Relaxed structures from a DFT study of an In vacancy near the interface of Al2O3 on In0.5Ga0.5As(110)

They can include metastable forms and reference structures, such as a clean host or a free molecule. Learned potentials proposed many of the starting structures, and made any amorphous part.

A periodic cell (Al60As54Ga30H4In23O90, net moment 1 μB), relaxed in r2SCAN:
261
Lattice="11.849 0 0 0 12.4576 0 0.4713 -0.3127 30.4117" pbc="T T T"
As 1.613 8.241 0.247
As 7.384 8.248 0.188
As 1.612 4.119 0.258
As 7.809 4.153 0.446
As 1.601 12.439 0.365
Ga 8.925 6.441 0.746
Ga 8.936 10.039 0.732
Ga 9.131 1.952 0.795
As 7.768 12.308 0.816
Ga 2.715 10.327 0.918
Ga 2.755 2.047 1.012
Ga 2.736 6.205 1.037
H 8.576 12.299 2.098
In 6.139 4.129 2.507
In 0.173 8.132 2.532
In 6.09 8.262 2.469
In 0.094 0.041 2.555
As 10.649 2.351 2.638
As 10.492 5.991 2.56
As 10.455 10.272 2.64
As 4.472 2.107 2.711
As 4.502 6.182 2.687
As 4.412 10.28 2.651
In 5.886 12.401 2.71
As 1.577 4.129 4.304
As 1.732 -0.023 4.634
Ga 9.09 2.036 4.555
As 7.666 4.098 4.637
Ga 9.066 6.16 4.588
As 1.748 8.206 4.638
As 7.654 8.241 4.586
As 7.644 -0.034 4.671
Ga 3.046 6.052 4.745
Ga 3.043 10.316 4.717
Ga 9.004 10.317 4.661
Ga 2.999 2.154 4.752
In 0.197 4.106 6.53
In 0.118 -0.022 6.695
As 10.383 2.058 6.693
In 6.067 4.097 6.721
As 10.375 6.152 6.7
In 6.063 8.241 6.681
In 11.95 8.237 6.678
As 4.471 10.339 6.723
As 10.38 10.342 6.709
In 6.058 -0.028 6.761
As 4.442 2.042 6.769
As 4.468 6.171 6.752
As 1.684 4.107 8.733
As 1.716 -0.045 8.78
As 7.658 -0.033 8.831
Ga 3.068 2.046 8.83
Ga 9.038 2.036 8.778
As 7.657 4.098 8.809
Ga 3.067 6.168 8.782
Ga 9.03 6.167 8.785
As 7.665 8.25 8.763
As 1.706 8.255 8.759
Ga 3.078 10.328 8.767
Ga 9.012 10.338 8.767
As 4.456 6.169 10.819
In 6.058 8.236 10.838
As 4.483 10.329 10.79
As 10.358 10.34 10.835
In 6.04 -0.025 10.902
In 11.976 -0.044 10.864
As 4.433 2.034 10.909
As 10.368 2.034 10.879
In 6.054 4.094 10.889
In 11.983 4.095 10.855
As 10.38 6.176 10.879
In 11.974 8.264 10.854
Ga 8.914 10.356 12.842
As 1.759 -0.084 12.926
As 1.759 4.096 12.935
Ga 3.109 6.174 12.869
Ga 9 6.173 12.95
As 7.614 8.232 12.946
As 1.757 8.262 12.905
Ga 3.161 10.325 12.856
As 7.588 -0.007 13.011
Ga 3.111 2.009 13.015
Ga 8.984 2.035 12.954
As 7.607 4.114 13.009
In 11.852 -0.112 14.863
In 11.947 8.33 14.941
As 10.262 10.293 14.854
As 4.573 10.394 14.873
As 10.456 2.052 14.959
In 12.045 4.104 15.03
As 4.374 6.167 14.98
As 10.434 6.176 14.99
In 6.001 8.217 15.033
In 5.996 4.087 15.118
As 4.448 1.998 15.156
In 6.234 -0.005 15.307
Ga 2.61 6.46 16.69
Ga 3.024 10.319 16.74
As 1.601 -0.089 16.926
Ga 8.924 10.273 16.923
Ga 2.796 2.028 17.018
As 7.915 3.85 16.976
Ga 9.02 6.037 17
As 7.572 8.072 17.162
As 1.383 8.492 17.151
Ga 9.567 1.797 17.269
As 1.496 4.259 17.323
As 7.813 -0.01 17.442
H 3.985 10.446 17.991
H 7.172 3.975 18.291
O 3.587 6.629 18.328
O 10.332 9.973 18.285
O 10.798 2.793 18.442
O 9.976 5.532 18.849
O 3.4 1.434 18.9
O 10.455 0.458 19.055
O 4.984 4.047 19.137
Al 11.326 4.406 19.07
Al 10.986 11.326 19.204
Al 2.102 0.127 19.288
Al 3.791 5.266 19.395
Al 3.863 7.831 19.582
Al 7.041 8.431 19.608
O 5.162 9.011 19.579
Al 9.742 9.086 19.722
O 8.051 9.859 19.686
O 0.794 11.162 19.735
O 8.763 7.646 19.868
Al 11.153 1.799 19.959
Al 4.025 2.664 19.993
O 6.268 11.545 20.072
O 2.783 4.066 20.239
Al 9.003 6.013 20.246
O 1.098 1.346 20.27
Al 4.855 10.596 20.333
O 3.2 11.268 20.261
O 5.934 2.278 20.418
Al 6.248 3.995 20.392
O 0.722 5.692 20.431
O 2.302 8.352 20.36
O 7.35 5.37 20.531
O 4.522 6.478 20.523
Al 1.888 10.094 20.545
O 10.927 3.591 20.728
O 11.285 8.522 20.672
Al 6.315 0.654 20.763
O 10.072 10.723 20.768
Al 8.107 11.183 20.767
Al 0.791 7.38 20.909
O 8.044 0.509 21.119
O 6.7 7.931 21.385
Al 1.669 4.601 21.5
Al 5.942 6.304 21.599
O 10.66 1.186 21.698
O 3.547 2.119 21.677
Al 1.854 1.765 21.795
O 5.458 4.479 21.923
O 9.821 5.92 21.872
Al 11.176 9.932 21.979
O 5.247 0.39 22.088
O 4.978 10.164 22.11
Al 9.001 1.398 22.246
Al 10.203 4.185 22.237
O 1.186 9.947 22.161
O 7.762 10.467 22.399
O 1.138 3.183 22.523
Al 6.461 9.235 22.544
O 8.731 3.135 22.621
O 2.63 5.42 22.732
O 0.569 7.068 22.726
O 1.409 0.483 22.965
Al 4.82 1.948 22.999
Al 10.624 7.134 23.008
Al 11.459 0.403 23.062
O 5.204 6.579 23.168
O 10.415 8.861 23.186
Al 4.758 11.584 23.247
Al 4.337 5.008 23.345
O 11.032 11.222 23.305
O 8.934 0.421 23.725
O 11.128 4.378 23.715
Al 1.964 9.642 23.722
O 2.895 8.161 23.833
O 6.448 1.944 23.902
Al 1.964 6.602 23.922
O 4.269 3.392 24.044
Al 7.957 11.363 23.955
Al 7.579 3.291 24.133
O 3.206 10.874 24.142
O 4.079 0.719 24.166
O 6.149 8.718 24.181
O 6.257 11.667 24.204
Al 0.458 2.979 24.289
O 11.176 1.543 24.372
Al 4.537 7.636 24.399
Al 2.336 0.548 24.492
O 10.117 6.695 24.633
Al 10.715 10.017 24.605
O 6.868 4.721 24.703
O 3.621 6.009 24.919
O 0.696 9.655 24.917
O 2.05 2.222 24.974
O 8.863 10.253 24.966
Al 9.504 1.265 25.244
Al 6.015 0.648 25.288
Al 11.227 5.324 25.265
O 8.818 2.91 25.36
O 0.914 6.373 25.404
Al 3.696 2.758 25.576
O 12.072 3.822 25.848
Al 6.562 8.498 25.902
O 7.727 0.453 25.98
Al 3.326 11.015 25.979
O 2.055 -0.212 26.051
O 7.522 6.993 26.088
O 4.827 8.159 26.12
Al 9.275 7.013 26.177
O 5.02 1.785 26.347
Al 6.832 5.301 26.333
O 4.932 11.452 26.322
O 10.779 10.302 26.379
Al 3.791 5.596 26.645
O 2.999 3.972 26.727
O 10.218 5.639 26.781
O 2.526 9.69 26.823
Al 0.658 9.926 26.777
Al 8.989 10.087 26.797
O 10.105 1.415 26.888
O 7.14 9.807 26.932
Al 8.994 3.039 27.167
Al 1.318 3.644 27.209
O 5.368 5.455 27.165
Al 1.186 6.79 27.156
O 9.456 8.357 27.297
O 7.739 4.298 27.501
O 2.907 6.942 27.45
Al 3.745 8.549 27.506
O 12.163 8.255 27.601
Al 7.928 0.323 27.749
Al 5.76 10.718 27.705
Al 1.761 0.309 27.833
O 0.956 1.982 27.849
O 0.763 5.228 27.963
O 0.519 11.431 27.971
O 9.087 11.451 27.989
Al 4.965 1.203 28.1
O 6.284 -0.136 28.313
O 3.393 0.552 28.26
Al 11.087 1.841 28.274
O 8.049 1.975 28.28
O 10.406 3.493 28.333
Al 10.869 5.191 28.379
O 4.745 9.552 28.483
Al 10.669 8.234 28.636
Al 10.741 11.468 28.803
Al 6.97 3.298 28.876
O 5.432 2.577 29.024
H 2.957 3.817 29.411
O 10.533 6.594 29.367
O 10.736 0.675 29.513
O 10.598 9.796 29.5

A periodic cell (Al60As54Ga30H4In23O90, net moment 1 μB), relaxed in r2SCAN:
261
Lattice="11.849 0 0 0 12.4576 0 0.4713 -0.3127 30.4117" pbc="T T T"
As 7.325 8.461 0.164
As 1.62 8.349 0.263
As 1.577 0.089 0.392
As 7.527 4.525 0.427
As 7.67 12.388 0.374
Ga 8.79 6.623 0.628
Ga 8.863 10.277 0.697
Ga 2.977 6.354 0.849
Ga 2.721 10.422 0.943
H 8.685 0.802 1.091
Ga 2.737 1.933 1.41
As 1.715 4.221 1.887
In 11.83 0.17 2.515
As 10.055 2.131 2.479
Ga 11.245 4.138 2.477
In 0.211 8.354 2.481
In 6.133 8.423 2.476
In 6.182 12.369 2.489
In 6.084 4.275 2.58
As 10.295 6.354 2.586
As 10.403 10.395 2.626
As 4.547 6.377 2.697
As 4.447 10.424 2.653
As 4.694 2.051 2.774
As 1.914 4.208 4.402
As 1.689 0.085 4.598
As 1.728 8.354 4.632
As 7.63 8.406 4.635
As 7.659 0.014 4.664
Ga 8.993 2.115 4.667
As 7.643 4.212 4.68
Ga 8.941 6.325 4.684
Ga 3.187 6.355 4.71
Ga 9.053 10.434 4.691
Ga 3.055 10.456 4.688
Ga 3.208 2.058 4.754
In 11.93 4.173 6.519
In 0.147 0.048 6.711
In 6.074 0.014 6.739
As 10.362 2.093 6.721
As 10.376 6.272 6.695
In 0.131 8.343 6.705
In 6.043 8.367 6.716
As 4.431 10.432 6.732
As 10.406 10.424 6.743
As 4.489 2.103 6.83
In 6.062 4.199 6.758
As 4.471 6.273 6.785
As 1.689 4.173 8.656
As 1.712 0.024 8.806
As 7.662 0.027 8.822
Ga 3.063 2.103 8.848
Ga 9.029 2.105 8.821
As 7.661 4.171 8.832
Ga 9.032 6.24 8.807
Ga 3.054 6.253 8.793
As 1.705 8.33 8.791
As 7.673 8.323 8.773
Ga 3.074 10.405 8.786
Ga 9.028 10.412 8.792
In 11.982 4.146 10.816
As 4.449 6.215 10.821
In 6.057 8.281 10.844
As 4.488 10.378 10.793
In 6.042 0.028 10.895
In 11.967 0.01 10.886
As 4.432 2.088 10.916
As 10.367 2.087 10.899
In 6.053 4.148 10.911
As 10.385 6.226 10.888
In 11.969 8.32 10.883
As 10.358 10.391 10.86
As 1.759 -0.048 12.934
As 1.753 4.13 12.907
Ga 3.102 6.21 12.874
As 1.76 8.301 12.92
As 7.613 8.263 12.949
Ga 3.163 10.364 12.859
Ga 8.905 10.394 12.859
As 7.584 0.034 13.008
Ga 3.108 2.046 13.024
Ga 8.979 2.075 12.973
As 7.606 4.152 13.025
Ga 9.002 6.209 12.964
In 11.845 -0.095 14.87
As 10.253 10.312 14.867
As 4.582 10.417 14.862
As 10.45 2.07 14.968
In 12.039 4.121 15.015
As 4.367 6.184 14.981
As 10.441 6.201 14.998
In 5.996 8.232 15.034
In 11.951 8.361 14.961
In 5.99 4.108 15.132
As 4.441 2.02 15.162
In 6.231 0.021 15.308
Ga 2.604 6.46 16.696
Ga 3.046 10.345 16.737
As 1.598 -0.087 16.92
Ga 8.905 10.271 16.934
Ga 2.784 2.03 17.026
As 7.911 3.852 16.978
Ga 9.017 6.035 17.004
As 7.56 8.068 17.16
As 1.409 8.515 17.159
Ga 9.572 1.792 17.286
As 1.483 4.26 17.309
As 7.803 -0.003 17.445
H 4.028 10.496 17.968
H 7.158 4.003 18.284
O 3.577 6.601 18.333
O 10.314 9.956 18.285
O 10.806 2.781 18.448
O 3.382 1.417 18.895
O 9.967 5.516 18.853
O 10.441 0.442 19.054
O 4.972 4.019 19.138
Al 11.324 4.399 19.093
Al 10.965 11.306 19.214
Al 2.084 0.104 19.288
Al 3.781 5.238 19.402
Al 3.847 7.802 19.591
Al 7.02 8.409 19.61
O 5.139 8.99 19.579
Al 9.726 9.058 19.719
O 8.036 9.835 19.681
O 0.778 11.139 19.722
O 8.74 7.619 19.862
Al 11.138 1.779 19.971
Al 4.012 2.635 19.998
O 6.256 11.521 20.068
O 2.765 4.037 20.235
Al 8.984 5.987 20.249
O 1.082 1.322 20.269
Al 4.839 10.577 20.34
O 3.18 11.236 20.251
O 5.924 2.245 20.408
Al 6.234 3.961 20.397
O 0.694 5.648 20.422
O 2.28 8.314 20.359
O 7.335 5.338 20.532
O 4.507 6.45 20.529
Al 1.866 10.061 20.533
O 10.902 3.56 20.734
O 11.269 8.486 20.66
Al 6.306 0.626 20.77
O 10.058 10.692 20.768
Al 8.089 11.152 20.771
Al 0.771 7.342 20.911
O 8.034 0.474 21.13
O 6.677 7.899 21.382
Al 1.653 4.563 21.504
Al 5.927 6.268 21.604
O 10.64 1.15 21.707
O 3.532 2.083 21.675
Al 1.836 1.73 21.799
O 5.438 4.443 21.919
O 9.799 5.888 21.874
Al 11.159 9.892 21.979
O 5.246 0.359 22.095
O 1.167 9.906 22.148
O 4.968 10.145 22.112
Al 10.173 4.151 22.241
Al 8.984 1.359 22.267
O 7.746 10.423 22.395
O 1.117 3.148 22.522
Al 6.436 9.201 22.545
O 8.709 3.098 22.62
O 2.618 5.38 22.729
O 0.552 7.018 22.725
O 1.375 0.45 22.959
Al 4.803 1.905 23.012
Al 10.608 7.09 23.014
Al 11.428 0.365 23.078
O 5.192 6.537 23.173
O 10.395 8.816 23.175
O 11.014 11.177 23.307
Al 4.749 11.561 23.27
Al 4.325 4.966 23.352
O 8.912 0.382 23.747
O 11.105 4.344 23.712
Al 1.957 9.591 23.705
O 2.884 8.107 23.824
O 6.435 1.91 23.922
Al 1.953 6.551 23.931
Al 7.954 11.314 23.946
O 4.249 3.35 24.046
O 4.034 0.68 24.142
Al 7.57 3.255 24.138
O 3.19 10.823 24.12
O 6.122 8.687 24.18
O 6.266 11.657 24.215
Al 0.419 2.934 24.29
O 11.145 1.5 24.387
Al 4.52 7.586 24.403
Al 2.304 0.52 24.48
O 10.107 6.655 24.641
Al 10.709 9.963 24.605
O 6.853 4.697 24.667
O 3.602 5.955 24.924
O 0.679 9.577 24.89
O 2.018 2.192 24.978
O 8.861 10.206 24.956
Al 6.06 0.625 25.327
Al 9.448 1.22 25.298
Al 11.206 5.282 25.265
O 8.797 2.886 25.369
O 0.905 6.308 25.415
Al 3.675 2.713 25.577
O 12.03 3.78 25.846
Al 6.548 8.449 25.895
O 2.024 -0.255 26.019
Al 3.293 10.968 25.957
O 7.742 0.453 26.056
O 7.516 6.949 26.072
O 4.83 8.065 26.126
Al 9.265 6.969 26.186
O 4.988 1.731 26.34
Al 6.829 5.26 26.302
O 4.906 11.365 26.279
O 10.784 10.216 26.384
O 2.974 3.921 26.737
Al 3.784 5.536 26.657
O 10.221 5.603 26.794
O 2.531 9.594 26.755
Al 0.676 9.818 26.752
Al 8.967 10.036 26.78
O 10.102 1.452 26.913
O 7.121 9.757 26.918
O 5.367 5.359 27.141
Al 8.996 2.998 27.196
Al 1.287 3.578 27.18
Al 1.181 6.703 27.174
O 9.432 8.307 27.305
O 7.748 4.284 27.48
O 2.898 6.879 27.464
Al 3.74 8.489 27.492
O 12.151 8.164 27.602
Al 5.728 10.672 27.675
Al 1.721 0.255 27.805
Al 7.916 0.284 27.892
O 0.943 1.957 27.877
O 0.619 11.267 27.935
O 9.108 11.406 27.908
O 0.756 5.143 28.013
Al 4.914 1.159 28.1
O 3.357 0.463 28.232
O 6.212 -0.17 28.26
O 8.019 1.984 28.322
Al 11.06 1.78 28.352
O 10.386 3.457 28.424
Al 10.845 5.144 28.393
O 4.724 9.504 28.468
Al 10.655 8.205 28.636
Al 10.796 11.361 28.678
Al 6.904 3.303 28.824
O 5.384 2.552 28.998
O 10.914 0.463 29.403
O 10.496 6.56 29.382
O 10.6 9.753 29.485
H 3.937 5.267 29.994

A periodic cell (Al60As54Ga30H4In23O90, charge -1), relaxed in r2SCAN:
261
Lattice="11.849 0 0 0 12.4576 0 0.4713 -0.3127 30.4117" pbc="T T T"
As 7.348 8.466 0.102
As 1.574 8.411 0.218
As 7.545 4.388 0.383
H 0.815 4.333 0.515
As 1.736 0.264 0.622
Ga 9.001 10.187 0.591
Ga 8.876 6.644 0.688
As 7.945 0.14 0.758
Ga 2.741 10.439 0.91
Ga 3.004 2.365 0.986
Ga 2.823 6.445 0.961
Ga 8.828 2.463 1.154
H 8.76 0.023 2.024
As 10.472 6.046 2.428
In 6.122 8.454 2.432
In 0.084 8.234 2.497
In 5.994 0.103 2.589
In 11.8 0.272 2.624
In 6.063 4.342 2.587
As 10.46 10.427 2.561
As 4.441 10.47 2.624
As 10.621 2.622 2.723
As 4.481 6.411 2.7
As 4.536 2.242 2.793
As 1.576 4.249 4.276
Ga 9.092 6.333 4.488
As 1.694 0.118 4.616
As 7.638 0.106 4.644
Ga 9.039 2.2 4.614
As 7.661 4.284 4.645
As 1.703 8.353 4.584
As 7.659 8.388 4.558
Ga 9.001 10.469 4.605
Ga 2.997 6.213 4.736
Ga 3.011 10.467 4.684
Ga 2.968 2.289 4.778
In 0.184 4.238 6.502
As 10.366 6.279 6.637
In 6.042 8.371 6.645
In 6.032 0.083 6.726
In 11.947 0.092 6.695
As 10.374 2.183 6.7
In 6.031 4.234 6.709
As 4.435 6.305 6.731
In 11.935 8.368 6.652
As 4.437 10.453 6.695
As 10.357 10.463 6.675
As 4.429 2.156 6.769
As 1.662 4.213 8.711
Ga 9.016 6.278 8.731
As 1.677 8.365 8.738
As 7.643 8.354 8.732
Ga 8.986 10.446 8.743
As 1.693 0.059 8.774
As 7.629 0.069 8.8
Ga 9.008 2.141 8.763
Ga 3.043 2.154 8.824
As 7.637 4.207 8.779
Ga 3.038 6.281 8.767
Ga 3.053 10.435 8.754
As 10.339 2.117 10.849
In 11.953 4.185 10.833
As 4.432 6.261 10.798
As 10.345 6.261 10.843
In 6.038 8.324 10.817
In 11.939 8.354 10.831
As 4.458 10.411 10.778
As 10.319 10.424 10.824
In 11.943 0.036 10.854
In 6.015 0.057 10.881
As 4.408 2.116 10.895
In 6.02 4.182 10.851
Ga 8.873 10.425 12.845
As 1.735 -0.017 12.909
Ga 8.937 2.095 12.903
As 1.744 4.173 12.904
Ga 8.948 6.235 12.911
Ga 3.087 6.257 12.855
As 1.732 8.338 12.872
As 7.569 8.298 12.943
Ga 3.145 10.397 12.86
As 7.538 0.054 13.004
Ga 3.085 2.075 13.006
As 7.557 4.173 12.971
In 11.825 -0.066 14.846
As 10.242 10.339 14.848
As 10.441 2.109 14.857
As 10.384 6.223 14.941
In 11.909 8.357 14.894
As 4.522 10.44 14.908
In 12.011 4.165 14.982
As 4.323 6.23 14.985
In 5.926 4.144 15.071
In 5.975 8.279 15.063
As 4.402 2.034 15.155
In 6.207 0.039 15.339
Ga 2.544 6.447 16.715
Ga 2.917 10.274 16.741
As 1.538 -0.109 16.93
As 7.868 3.957 16.881
Ga 8.93 10.331 16.941
Ga 2.744 2.005 17.024
Ga 8.997 6.131 16.98
Ga 9.446 1.899 17.099
As 1.279 8.454 17.133
As 7.564 8.179 17.189
As 1.423 4.228 17.295
As 7.833 0.056 17.442
H 3.81 10.299 18.045
H 7.147 4.005 18.205
O 3.553 6.611 18.325
O 10.614 2.708 18.402
O 10.284 9.953 18.354
O 9.967 5.531 18.8
O 3.358 1.448 18.858
Al 11.231 4.295 18.93
O 10.425 0.364 19.128
O 5.045 4.055 19.1
Al 11.049 11.286 19.204
Al 2.091 0.1 19.296
Al 3.848 5.263 19.398
O 5.205 8.974 19.506
O 5.896 11.751 19.52
Al 3.878 7.831 19.56
Al 7.051 8.509 19.673
O 0.838 11.1 19.729
O 8.754 7.664 19.811
Al 9.758 9.079 19.809
Al 4.093 2.634 19.944
Al 11.051 1.747 19.98
O 8.03 9.951 19.982
O 1.049 1.326 20.227
O 2.854 4.034 20.197
Al 9.037 6.032 20.231
Al 4.852 10.607 20.161
O 5.988 2.248 20.336
O 3.194 11.285 20.299
Al 6.298 3.972 20.375
O 2.344 8.386 20.359
Al 6.311 0.556 20.546
O 7.4 5.357 20.506
O 0.884 5.759 20.467
O 4.569 6.495 20.495
O 11.027 3.591 20.628
Al 1.929 10.111 20.637
O 11.256 8.447 20.767
O 10.215 10.69 20.866
Al 0.861 7.408 20.966
O 7.991 0.389 21.122
Al 8.481 11.154 21.131
O 6.776 7.917 21.424
Al 1.767 4.608 21.461
O 3.629 2.059 21.626
Al 5.976 6.304 21.583
O 10.438 1.218 21.708
Al 1.913 1.749 21.708
O 9.925 5.929 21.821
O 5.493 4.485 21.874
O 5.18 10.12 21.91
O 5.33 0.304 21.976
Al 11.232 9.864 22.097
Al 10.375 4.191 22.169
O 1.174 9.838 22.206
Al 8.653 1.479 22.351
O 1.232 3.177 22.434
O 8.899 3.279 22.609
Al 6.597 9.26 22.582
O 2.704 5.378 22.748
O 7.903 10.506 22.666
O 1.383 0.455 22.788
O 0.633 7.077 22.775
Al 11.44 0.418 22.924
Al 5.021 1.875 22.877
Al 10.689 7.13 23.003
Al 4.775 11.476 23.018
O 6.825 2.065 23.199
O 5.234 6.538 23.155
Al 4.418 4.937 23.348
O 10.413 8.845 23.295
O 11.07 11.238 23.363
O 3.147 11.028 23.592
O 11.298 4.351 23.661
Al 2.014 9.691 23.794
O 8.923 0.478 23.856
Al 2.022 6.576 23.923
O 2.934 8.171 23.915
O 4.462 3.285 24.02
Al 7.66 3.4 23.991
O 4.27 0.723 24.195
O 11.308 1.586 24.246
Al 0.661 2.93 24.207
O 6.204 8.636 24.184
O 6.093 11.425 24.195
Al 2.449 0.235 24.271
Al 7.862 11.5 24.307
Al 4.578 7.587 24.39
O 10.159 6.574 24.587
O 6.818 4.677 24.718
Al 10.741 10.07 24.691
O 2.139 2.016 24.789
O 3.684 5.938 24.91
O 0.655 9.531 24.945
Al 9.778 1.469 25.066
O 8.948 10.311 25.107
Al 11.303 5.211 25.227
O 8.793 2.913 25.323
Al 3.72 2.525 25.436
O 0.968 6.266 25.398
Al 5.537 0.083 25.496
O 1.924 11.935 25.721
O 12.17 3.693 25.822
Al 6.59 8.359 25.888
O 7.326 0.061 25.968
O 7.552 6.868 26.11
Al 9.306 6.887 26.099
O 4.893 7.995 26.139
Al 6.808 5.205 26.363
O 4.868 1.529 26.462
O 4.719 11.237 26.455
O 3.052 3.818 26.601
Al 3.819 5.448 26.607
O 10.878 10.383 26.607
O 10.215 5.499 26.719
O 10.049 1.367 26.778
Al 0.795 9.765 26.756
O 2.586 9.548 26.863
Al 8.935 9.99 26.857
Al 2.996 11.309 26.901
O 7.109 9.664 26.955
Al 8.89 2.905 27.147
Al 1.215 6.656 27.139
Al 1.414 3.567 27.219
O 5.363 5.323 27.239
O 9.507 8.275 27.172
O 2.929 6.786 27.444
O 7.653 4.142 27.517
Al 3.771 8.393 27.469
O 12.178 8.11 27.552
Al 7.747 0.145 27.692
Al 5.72 10.5 27.762
O 1.022 2.003 27.983
O 0.728 5.121 27.952
O 9.013 11.393 27.967
Al 11.119 1.786 28.098
O 0.91 11.093 28.056
O 3.182 0.135 28.174
Al 4.792 0.962 28.179
O 7.909 1.807 28.202
O 10.314 3.366 28.325
Al 10.823 5.069 28.325
Al 10.88 11.207 28.329
O 6.145 12.123 28.403
Al 10.683 8.125 28.549
O 4.712 9.362 28.553
Al 1.404 0.254 28.746
Al 6.818 3.12 28.846
O 11.295 0.343 29.037
O 5.3 2.316 29.132
O 10.473 6.503 29.289
O 10.596 9.707 29.352
As 2.64 4.019 30.221
